Simulation summary

Task: estimate the HISS+SOC result for the (100) surface of LaScP (I4/mmm) (4.2 Å film).
Answer: density of states N(E) averaged over approximately EF ± 0.2 eV 1.098 states/eV per atom

Task: estimate the PBEsol result for Nb5W3 (P4/mmm, tetragonal).
Answer: calculated bandgap 0.00 eV

Q: What does r2SCAN give for TiIn (Pmma, orthorhombic)?
A: The cell length a is 4.897 Å, the unit-cell parameter b is 3.020 Å, the c is 5.172 Å, the density ρ is 7.062 g cm⁻³, the nearest-neighbor distance averaged over all atoms is 2.900 Å and the smallest interatomic separation is 2.894 Å.

Task: estimate the OFR2 result for IrPt2Al3 (I4/mmm, tetragonal).
Answer: density of states N(E) averaged over approximately EF ± 0.4 eV 0.229 states/eV per atom

Q: What does rev-vdW-DF2 give for Pb4GeTe5(110) (I4, tetragonal) (film 14.2 angstroms in thickness) (remark: doubtful: it includes the strain energy of another functional's geometry)?
A: The surface energy is 0.39 J/m^2.

Task: estimate the rVV10 result for an ultrathin sheet of CuS2C2O6F6 (P-1, triclinic) (2 monolayers) (remark: doubtful).
Answer: CBM effective mass 2.72 m_0

Task: estimate the DSH result for the Sc_Zn defect in ZnTe (1 out of 16) (remark: doubtful).
Answer: net spin magnetic moment per cell 1 μ_B

Q: What does AM05 give for the Rh_Ca defect in CaAl2O4 (P2_1/m, monoclinic) (1 out of 4)?
A: The net spin magnetic moment per cell is 3 μ_B and the maximum spin magnetic moment on a single atom is 2.237 μ_B.

Q: What does LDA give for Al6PAs5 (Cm, monoclinic) (remark: doubtful)?
A: The CBM effective mass is 0.37 m_0.

Task: estimate the r2SCAN+D4 result for the (010) surface of Al5P4As (Cm) (3.9 Å film).
Answer: ionization energy 6.21 eV

Q: What does r2SCAN+SOC give for Ti6PtTe2(10-10) (P-62m, hexagonal) (film 18.7 angstroms in thickness)?
A: The E_vac − EF is 3.77 eV.

Q: What does r2SCAN+D4 give for the neutral Se_i defect in ordered Cd0.5Zn0.5Se (I-42d, tetragonal) (32 atoms per supercell, pure elements as reference)?
A: The defect formation enthalpy ΔHf is 1.90 eV.

Task: estimate the r2SCAN result for Ca substituting for Y in YAlO2S (P4mm) (12.5% Ca).
Answer: cell length a 3.647 Å, c 5.513 Å, avg. dopant–NN distance (4 neighbors) 2.329 Å and ΔV/V (per-atom volumes) 0.519 %

Q: What does BEEF-vdW give for a sheet of ZrTiS4 (P2/m) (1 layer)?
A: The calculated smallest direct gap is 0.590 eV.

Task: estimate the SG4 result for Mg9Zr3ZnCu23 (P31m, trigonal).
Answer: density of states N(E) averaged over approximately EF ± 0.4 eV 0.423 states/eV per atom

Task: estimate the HSEsol result for Ni6GeTe2(100) (I4mm, tetragonal) (film 3.7 angstroms in thickness) (remark: doubtful: it includes the strain energy of another functional's geometry).
Answer: surface energy 1.37 J/m^2